Computed values

At the r2SCAN+rVV10 level, the reaction Si2H6(g) → Si2H5* + H* (dissociative adsorption; Si2H5 goes to the Ge atom and H to the Si atom) at the two atoms of one dimer (bare Si and bare Ge) on otherwise H-passivated Si(001)-2×1 surface (2.36 nm² cell) shows a zero-point vibrational energy (ZPVE) correction to the barrier height, measured from the adsorbed state of -0.02 eV, a zero-point energy correction to the transition-state energy relative to the separated reactants of 0.01 eV, a ZPE correction to the adsorption energy of the unreacted adsorbed state of 0.04 eV and a ZPE(product) − ZPE(separated reactants) of 0.05 eV.

According to r2SCAN+rVV10, the etch step (*Si)2(*SiCl)Si• + HBr(g) → (*Si)2(*SiCl)SiBr + H(g) (the dangling bond taking Br from HBr) on (2×1)-reconstructed Si(100) carrying one Cl on every dimer atom (1.18 nm² cell) has a ΔZPE of activation from the adsorbed state of -0.14 eV, a zero-point energy correction to the transition-state energy, relative to the separated reactants of -0.11 eV, a ZPE correction to the adsorption energy before reaction of 0.03 eV and a zero-point vibrational energy correction to the overall reaction energy, separated reactants to separated products of -0.13 eV.

According to r2SCAN+rVV10, the ligand transfer F* + AlCl(CH3)2 → CH3* + AlFCl(CH3), which hands CH3 to a top Si atom (originally bonded to 3 O and 1 F) on F-covered amorphous SiO₂ (4.1 F atoms/nm²) (1.45 nm² cell) (remark: one patch of a glass that a learned potential made) has a ΔZPE of activation from the adsorbed state of 0.02 eV, a zero-point energy correction to the transition-state energy, relative to the separated reactants of 0.05 eV, a ZPE correction to the adsorption energy before reaction of 0.03 eV and a zero-point vibrational energy correction to the overall reaction energy, separated reactants to separated products of 0.03 eV.

According to r2SCAN+rVV10, the etch step (*N)2(*NH)SiF + H2O(g) → (*N)2SiF(OH)···*NH2 (H2O adding across the Si-N back bond (to *NH); biaxially strained by -4%) on (0001) face of beta-Si₃N₄ carrying 6.0 NH₂ and 6.0 NH groups per square nanometer (1.38 nm² cell) has a ZPE correction to Ea (adsorbed state → TS) of -0.06 eV, a ZPE correction to the transition-state energy relative to the separated reactants of 0.01 eV, a zero-point energy correction to the adsorption energy prior to reaction of 0.07 eV and a ZPE correction to ΔE_rxn (product relative to separated reactants) of 0.15 eV.